First-principles data

- Y$_{5}$Al (Cmmm): DFT-r2SCAN mean Bader basin volume (Y) 26.3 Å³, mean Bader basin volume (Al) 41.8 Å³
- Sr4Ti3NbO12 (Im-3m): r2SCAN+U mean Bader basin volume (Sr) 15.8 Å³, mean Bader basin volume (Ti) 6.8 Å³, mean Bader basin volume (Nb) 8.8 Å³, mean Bader basin volume (O) 12.8 Å³
- La$_{2}$Zn$_{4}$In$_{3}$Ga (P$\bar{4}$m2): DFT-r2SCAN mean Bader basin volume (La) 24.5 Å³, mean Bader basin volume (Zn) 18.9 Å³, mean Bader basin volume (In) 24.9 Å³, mean Bader basin volume (Ga) 21.6 Å³
- LiAcPt$_{2}$Ge$_{2}$ (P$\bar{3}$m1): DFT-r2SCAN mean Bader basin volume (Li) 3.3 Å³, mean Bader basin volume (Ac) 25.1 Å³, mean Bader basin volume (Pt) 26.7 Å³, mean Bader basin volume (Ge) 18.4 Å³
- TmAgSi (P$\bar{6}$2m): DFT-r2SCAN mean Bader basin volume (Tm) 15.6 Å³, mean Bader basin volume (Ag) 20.1 Å³, mean Bader basin volume (Si) 21.9 Å³
- Sr$_{2}$ScRh$_{4}$Sn$_{3}$ (P$\bar{4}$m2): DFT-r2SCAN mean Bader basin volume (Sr) 18.9 Å³, mean Bader basin volume (Sc) 12.3 Å³, mean Bader basin volume (Rh) 25.2 Å³, mean Bader basin volume (Sn) 23.4 Å³
- SrCa$_{2}$MoN$_{4}$ (Pbca): DFT-r2SCAN mean Bader basin volume (Sr) 19.0 Å³, mean Bader basin volume (Ca) 12.8 Å³, mean Bader basin volume (Mo) 11.7 Å³, mean Bader basin volume (N) 19.0 Å³
- NaBaSbSe3 (P21/c): r2SCAN+rVV10 mean Bader basin volume (Na) 10.6 Å³, mean Bader basin volume (Ba) 27.3 Å³, mean Bader basin volume (Sb) 27.5 Å³, mean Bader basin volume (Se) 38.4 Å³
- Mn$_{3}$Pd$_{12}$Ga (P4/mmm): DFT-r2SCAN mean Bader basin volume (Mn) 10.8 Å³, mean Bader basin volume (Pd) 16.0 Å³, mean Bader basin volume (Ga) 11.9 Å³
- LaYGeSe (R3m): r2SCAN+rVV10 mean Bader basin volume (La) 23.2 Å³, mean Bader basin volume (Y) 16.6 Å³, mean Bader basin volume (Ge) 35.1 Å³, mean Bader basin volume (Se) 34.1 Å³
- Ba$_{2}$CeTaO$_{6}$ (C2/m): r2SCAN+U mean Bader basin volume (Ba) 23.6 Å³, mean Bader basin volume (Ce) 17.0 Å³, mean Bader basin volume (Ta) 9.0 Å³, mean Bader basin volume (O) 14.4 Å³
- Y$_{2}$CoRu$_{3}$ (R$\bar{3}$m): DFT-r2SCAN mean Bader basin volume (Y) 14.3 Å³, mean Bader basin volume (Co) 14.8 Å³, mean Bader basin volume (Ru) 19.8 Å³